Calculated properties

## ZnMn3Te4 in P4/nmm
r2SCAN+rVV10 results
max. atomic moment: 4.17 Bohr magnetons
saturation magnetisation μ_0M_s: 0.00 T
magnetic energy difference ΔE = E_other − EFM (lowest-energy other order): -365 meV per magnetic atom

## Ta4Si (tantalum silicide) in P2/c, no. 13
DFT-r2SCAN results
ρ_calc: 14.55 g/cm³
energy above the convex hull of competing phases: 56 meV per atom
cohesive energy: 7.63 eV atom⁻¹
total DOS at the Fermi energy: 0.63 per eV per atom

## ZrTe (zirconium telluride) in I4_1md, no. 109, (102) slab
DFT-r2SCAN results
surface energy σ: 1.18 J/m²

## Ag3GaSnO5 (silver gallium tin oxide) in P31m, no. 157
r2SCAN+rVV10 results
formation energy per atom: -1.17 eV atom⁻¹

## GdSc3O6 (gadolinium scandium oxide) in Pbca, no. 61
DFT-r2SCAN results
remark: the magnetic order is undecided
max. atomic moment: 6.85 Bohr magnetons
saturation magnetisation μ_0M_s: 0.00 T
magnetic energy difference ΔE = E_other − EFM (lowest-energy other order): -1 meV per magnetic atom

## Ba4Mn2TaSbO11F in I4_1md, no. 109, transition: Néel
HSE06 fit to orders results
MFA antiferromagnetic ordering temperature T_N by total-energy mapping with the HSE06 hybrid functional: 212 K
HSE06 Weiss constant from a fit to ordered spin states: 154 K
magnon bandwidth from HSE06 energy mapping: 51 meV
magnon velocity from HSE06 energy mapping: 2.8 km/s

## VFeAl in Imma
DFT-r2SCAN results
bulk modulus B: 116 GPa

## CaPd5C3 (calcium palladium carbide) in P-3m1, no. 164
DFT-r2SCAN results
formation energy per atom: -0.02 eV atom⁻¹

## K2TbNb5O15 (potassium terbium niobium oxide) in P4/mbm, no. 127
DFT-HSE06 results
remark: 4f moments left out
net magnetic moment μ: 0.00 μ_B/atom

## Mg5I2O12 in R-3, no. 148
DFT-r2SCAN results
ρ_calc: 4.68 g/cm³
energy above the convex hull of competing phases: -46 meV per atom
cohesive energy: 4.14 eV atom⁻¹

## ZrTi2NbMoN5 in R3m
DFT-r2SCAN results
remark: the magnetic order is undecided
net magnetic moment μ: 0.04 μ_B/atom

## Pd-Pt compound PdPt9 in P4/m, no. 83, (100) slab
DFT-r2SCAN results
surface energy σ: 2.01 J/m²